Simulation summary

Task: estimate the DFT-r2SCAN result for a random wurtzite Ga0.833In0.167N alloy.
Answer: mean Bader partial charge of Ga 1.66 e, mean Bader partial charge of In 1.57 e and mean Bader partial charge of N -1.65 e

Task: estimate the r2SCAN+rVV10 result for hafnium-doped rocksalt GaN, dopant site fraction 18.8%, compensating cation-vacancy site fraction 6.25% (σ = 0, single SQS configuration, Ga<sub>36</sub>Hf<sub>9</sub>N<sub>48</sub>).
Answer: average AIM (Bader) charge of Ga 1.71 e, average AIM (Bader) charge of Hf 2.44 e and average AIM (Bader) charge of N -1.74 e

Q: What does r2SCAN+rVV10 give for yttrium-doped wurtzite GaN (4.17% of cation sites) (σ = 0, single SQS configuration, Ga<sub>46</sub>Y<sub>2</sub>N<sub>48</sub>)?
A: The average AIM (Bader) charge of Ga is 1.66 e, the average AIM (Bader) charge of Y is 2.00 e and the average AIM (Bader) charge of N is -1.67 e.

Task: estimate the r2SCAN+rVV10 result for the nonpolar orthorhombic Pbcn polymorph of Hf<sub>0.5</sub>Zr<sub>0.5</sub>O<sub>2</sub> at cation fractions of 6.25% Ga and 6.25% Ta (σ = 0, single SQS configuration, Hf<sub>14</sub>Zr<sub>14</sub>Ga<sub>2</sub>Ta<sub>2</sub>O<sub>64</sub>).
Answer: average AIM (Bader) charge of Ga 2.04 e, average AIM (Bader) charge of Hf 2.73 e, average AIM (Bader) charge of Zr 2.70 e, average AIM (Bader) charge of Ta 3.05 e and average AIM (Bader) charge of O -1.35 e

Q: What does r2SCAN+rVV10 give for ZrO<sub>2</sub> in the tetragonal P42/nmc structure with Ga replacing 6.25% of the cations and F replacing 3.12% of the anions (σ = 0, single SQS configuration, Zr<sub>30</sub>Ga<sub>2</sub>O<sub>62</sub>F<sub>2</sub>)?
A: The average AIM (Bader) charge of Ga is 2.00 e, the average AIM (Bader) charge of Zr is 2.70 e, the average AIM (Bader) charge of O is -1.34 e and the average AIM (Bader) charge of F is -0.81 e.

Q: What does r2SCAN+rVV10 give for wurtzite GaN with La on 33.3% of the cation sites ((0001) film at 0% biaxial strain, one quasi-random Ga32La16N48 cell)?
A: The average AIM (Bader) charge of Ga is 1.59 e, the average AIM (Bader) charge of La is 1.83 e and the average AIM (Bader) charge of N is -1.67 e.

Task: estimate the r2SCAN+rVV10 result for Sc-doped GaN in the planar-constrained layered hexagonal phase (16.7% cation substitution, dopants sequentially filling neighboring (0001) planes) (Ga<sub>40</sub>Sc<sub>8</sub>N<sub>48</sub> periodic cell, no epitaxial constraint, relaxed lattice).
Answer: average AIM (Bader) charge of Ga 1.70 e, average AIM (Bader) charge of Sc 1.89 e and average AIM (Bader) charge of N -1.73 e

Q: What does r2SCAN+rVV10 give for wz-GaN:Zn,Ti with 16.7% Zn and 16.7% Ti as percentages of all cation sites (σ = 0, single SQS configuration, Ga<sub>32</sub>Zn<sub>8</sub>Ti<sub>8</sub>N<sub>48</sub>)?
A: The average AIM (Bader) charge of Ga is 1.66 e, the average AIM (Bader) charge of Zn is 1.12 e, the average AIM (Bader) charge of Ti is 2.04 e and the average AIM (Bader) charge of N is -1.64 e.

Q: What does r2SCAN+rVV10 give for sphalerite-type GaN with Mg and Hf occupying 12.5% and 12.5% of the cation sublattice, respectively (σ = 0, single SQS configuration, Ga<sub>36</sub>Mg<sub>6</sub>Hf<sub>6</sub>N<sub>48</sub>)?
A: The average AIM (Bader) charge of Ga is 1.63 e, the average AIM (Bader) charge of Hf is 2.30 e, the average AIM (Bader) charge of Mg is 1.69 e and the average AIM (Bader) charge of N is -1.72 e.

Q: What does r2SCAN+rVV10 give for scandium-doped wurtzite GaN (33.3% of cation sites) (film orientation (0001), +2% biaxial strain, Ga<sub>32</sub>Sc<sub>16</sub>N<sub>48</sub> simulation cell, one quasi-random structure)?
A: The average AIM (Bader) charge of Ga is 1.64 e, the average AIM (Bader) charge of Sc is 1.90 e and the average AIM (Bader) charge of N is -1.73 e.

Q: What does r2SCAN+rVV10 give for rock salt GaN with Mg on 8.33% of the cation sites and Zr on 8.33% of the cation sites (stress-free, one quasi-random Ga40Mg4Zr4N48 cell)?
A: The average AIM (Bader) charge of Ga is 1.74 e, the average AIM (Bader) charge of Zr is 2.39 e, the average AIM (Bader) charge of Mg is 1.72 e and the average AIM (Bader) charge of N is -1.79 e.

Q: What does r2SCAN+rVV10 give for Ga,Sc-codoped m-ZrO<sub>2</sub> (P21/c), 3.12% Ga and 3.12% Sc per cation site, compensating V_O on 1.56% of O sites (σ = 0, single SQS configuration, Zr<sub>30</sub>GaScO<sub>63</sub>)?
A: The average AIM (Bader) charge of Ga is 1.99 e, the average AIM (Bader) charge of Zr is 2.68 e, the average AIM (Bader) charge of Sc is 2.12 e and the average AIM (Bader) charge of O is -1.34 e.

Task: estimate the r2SCAN+rVV10 result for wz-GaN:Zn,Zr with 25% Zn and 25% Zr as percentages of all cation sites (σ = 0, single SQS configuration, Ga<sub>24</sub>Zn<sub>12</sub>Zr<sub>12</sub>N<sub>48</sub>).
Answer: average AIM (Bader) charge of Ga 1.65 e, average AIM (Bader) charge of Zn 1.10 e, average AIM (Bader) charge of Zr 2.30 e and average AIM (Bader) charge of N -1.67 e

Task: estimate the r2SCAN+rVV10 result for Ge-doped zinc-blende GaN (6.25% of cation sites) with 2.08% compensating cation vacancies (σ = 0, single SQS configuration, Ga<sub>44</sub>Ge<sub>3</sub>N<sub>48</sub>).
Answer: average AIM (Bader) charge of Ga 1.66 e, average AIM (Bader) charge of Ge 2.06 e and average AIM (Bader) charge of N -1.65 e

Task: estimate the r2SCAN+rVV10 result for wz-GaN:Ca,Si with 4.17% Ca and 4.17% Si as percentages of all cation sites (σ = 0, single SQS configuration, Ga<sub>44</sub>Ca<sub>2</sub>Si<sub>2</sub>N<sub>48</sub>).
Answer: average AIM (Bader) charge of Ga 1.66 e, average AIM (Bader) charge of Ca 1.44 e, average AIM (Bader) charge of Si 3.14 e and average AIM (Bader) charge of N -1.72 e

Task: estimate the r2SCAN+rVV10 result for wurtzite GaN with Zn on 12.5% of the cation sites and W on 4.17% of the cation sites (stress-free, one quasi-random Ga40Zn6W2N48 cell).
Answer: average AIM (Bader) charge of Ga 1.66 e, average AIM (Bader) charge of Zn 1.12 e, average AIM (Bader) charge of W 2.48 e and average AIM (Bader) charge of N -1.63 e